Calculated properties

Formula	Space group	Theory	Result	experimental value
Na$_6$O$_6$Os	No. 148	r2SCAN shifted to the HSE06 gap	n$_{⊥c}$ (λ = 589 nm) 1.22; RI at 589 nm (along c) 1.88	-
AtF$_2$K	No. 166	r2SCAN shifted to the HSE06 gap+SOC	n$_{⊥c}$ (λ = 589 nm) 1.70; RI at 589 nm (along c) 1.77	-
RbPbLaBr6	P-31c	r2SCAN+rVV10 shifted to the HSE06 gap	n$_{⊥c}$ (λ = 589 nm) 1.87; RI at 589 nm (along c) 1.83	-
C$_{16}$H$_{20}$CaO$_{12}$P$_2$	No. 2	r2SCAN+rVV10 shifted to the HSE06 gap	refractive index at 589 nm in a direction 51° from the a axis 1.53; 589 nm refractive index along an indicatrix axis inclined at 29° to b 1.81; refractive index at 589 nm in a direction 41° from the a axis 1.86	-
BaGa2As2	P21/c	r2SCAN+rVV10 shifted to the HSE06 gap	refractive index at 589 nm in a direction 11° from the a axis 4.16; refractive index n for 589 nm light polarised at 14° to the c axis 4.57; refractive index n$_b$ at 589 nm 4.87	-
HInSe$_2$	No. 9	r2SCAN+rVV10 shifted to the HSE06 gap	RI at 589 nm (along c) 2.52; refractive index n$_b$ at 589 nm 2.55; refractive index at 589 nm normal to the bc plane 2.67	-
CeLi$_2$KCl$_6$	R3	r2SCAN+U shifted to the HSE06 gap	n$_{⊥c}$ (λ = 589 nm) 1.64; RI at 589 nm (along c) 1.63	-
Rb2MgHf2Se6	C2/m	r2SCAN+rVV10 shifted to the HSE06 gap	refractive index at 589 nm normal to the ab plane 2.45; n$_a$(589 nm) 2.82; refractive index n$_b$ at 589 nm 2.84	-
MgGaAlF6	P312	r2SCAN shifted to the HSE06 gap	n$_{⊥c}$ (λ = 589 nm) 1.52; RI at 589 nm (along c) 1.51	-
Br$_8$CaPb$_3$	No. 166	r2SCAN+rVV10 shifted to the HSE06 gap	n$_{⊥c}$ (λ = 589 nm) 2.22; RI at 589 nm (along c) 2.15	-
Br$_3$KNi	No. 194	r2SCAN+U+rVV10 shifted to the HSE06 gap	n$_{⊥c}$ (λ = 589 nm) 1.93; RI at 589 nm (along c) 1.95	-
CuO$_7$P$_2$Zn	No. 2	r2SCAN shifted to the HSE06 gap	refractive index n for 589 nm light polarised at 32° to the c axis 1.65; 589 nm refractive index along an indicatrix axis inclined at 51° to b 1.77; 589 nm refractive index along an indicatrix axis inclined at 39° to b 1.79	-
Cs$_2$GdNaP$_2$	No. 72	r2SCAN+rVV10 shifted to the HSE06 gap	n$_a$(589 nm) 2.65; refractive index n$_b$ at 589 nm 2.70; RI at 589 nm (along c) 3.07	-
CrSO$_4$·3H$_2$O	No. 9	r2SCAN+U shifted to the HSE06 gap	refractive index at 589 nm nearly normal to the bc plane 1.55; refractive index n$_b$ at 589 nm 1.56; refractive index n for 589 nm light polarised at 7° to the c axis 1.57	-
calcium zinc oxysulfide	No. 186	r2SCAN shifted to the HSE06 gap	n$_{⊥c}$ (λ = 589 nm) 2.18; RI at 589 nm (along c) 2.07	-
C$_{26}$H$_{28}$O$_4$	No. 2	r2SCAN+rVV10 shifted to the HSE06 gap	refractive index n for 589 nm light polarised at 40° to the c axis 1.57; refractive index at 589 nm in a direction 16° from the a axis 1.80; refractive index n for 589 nm light polarised at 54° to the c axis 2.40	-
C19H16N2OS	P1	r2SCAN+rVV10 shifted to the HSE06 gap	refractive index at 589 nm in a direction 30° from the a axis 1.70; refractive index n for 589 nm light polarised at 33° to the c axis 1.99; 589 nm refractive index along an indicatrix axis inclined at 53° to b 2.11	-
F$_8$Na$_2$SrU	No. 119	r2SCAN+U shifted to the HSE06 gap	n$_{⊥c}$ (λ = 589 nm) 1.49; RI at 589 nm (along c) 1.50	-
Cl$_8$Hg$_2$Os	No. 12	r2SCAN+rVV10 shifted to the HSE06 gap	refractive index n$_b$ at 589 nm 1.99; refractive index at 589 nm in a direction 29° from the a axis 2.35; refractive index n for 589 nm light polarised at 55° to the c axis 2.45	-
AgRbS	No. 194	r2SCAN+rVV10 shifted to the HSE06 gap	n$_{⊥c}$ (λ = 589 nm) 2.53; RI at 589 nm (along c) 2.07	-
Ba2LaUS6	P21/c	r2SCAN+rVV10 shifted to the HSE06 gap	refractive index at 589 nm nearly normal to the bc plane 2.44; refractive index n for 589 nm light polarised at 4° to the c axis 2.45; refractive index n$_b$ at 589 nm 2.46	-
MnF4	P42/mnm	r2SCAN+U+rVV10 shifted to the HSE06 gap	n$_{⊥c}$ (λ = 589 nm) 1.82; RI at 589 nm (along c) 1.67	-
cesium molybdenyl iodate	No. 33	r2SCAN shifted to the HSE06 gap	n$_a$(589 nm) 2.14; refractive index n$_b$ at 589 nm 2.05; RI at 589 nm (along c) 2.06	-
CaFe$_3$O$_5$	No. 63	r2SCAN+U shifted to the HSE06 gap	n$_a$(589 nm) 2.51; refractive index n$_b$ at 589 nm 2.79; RI at 589 nm (along c) 2.44	-
Br$_8$Hg$_2$Tc	No. 12	r2SCAN+rVV10 shifted to the HSE06 gap	refractive index at 589 nm in a direction 12° from the a axis 2.59; 589 nm refractive index along an indicatrix axis inclined at 12° to b 2.63; refractive index n for 589 nm light polarised at 6° to the c axis 2.73	-
C$_4$H$_{14}$Cl$_4$N$_2$Pd	No. 14	r2SCAN+rVV10 shifted to the HSE06 gap	refractive index at 589 nm nearly normal to the bc plane 1.85; refractive index n$_b$ at 589 nm 2.13; refractive index n for 589 nm light polarised at 3° to the c axis 2.14	-
O$_6$SnTa$_2$	No. 15	r2SCAN shifted to the HSE06 gap	refractive index at 589 nm in a direction 42° from the a axis 2.34; refractive index n$_b$ at 589 nm 2.36; refractive index n for 589 nm light polarised at 44° to the c axis 2.53	refractive index = 2.418 (at 589 nm, middle principal value)
Ba$_5$ClCo$_5$O$_{13}$	No. 12	r2SCAN+U shifted to the HSE06 gap	refractive index at 589 nm in a direction 6° from the a axis 2.42; refractive index n$_b$ at 589 nm 2.46; refractive index at 589 nm approximately along c* 2.60	-
C10H12IN3O	P-1	r2SCAN+rVV10 shifted to the HSE06 gap	refractive index at 589 nm in a direction 24° from the a axis 1.63; refractive index n for 589 nm light polarised at 45° to the c axis 1.96; 589 nm refractive index along an indicatrix axis inclined at 35° to b 2.18	-
F$_6$PdRu	No. 163	r2SCAN shifted to the HSE06 gap	n$_{⊥c}$ (λ = 589 nm) 2.24; RI at 589 nm (along c) 2.51	-
lithium barium orthophosphate	No. 159	r2SCAN shifted to the HSE06 gap	n$_{⊥c}$ (λ = 589 nm) 1.64; RI at 589 nm (along c) 1.66	-
monocalcium silicate	No. 15	r2SCAN shifted to the HSE06 gap	refractive index at 589 nm in a direction 35° from the a axis 1.65; refractive index n$_b$ at 589 nm 1.67; refractive index n for 589 nm light polarised at 49° to the c axis 1.69	CaSiO3 (pseudowollastonite (α)): refractive index = 1.61 (at 589 nm, in the basal plane)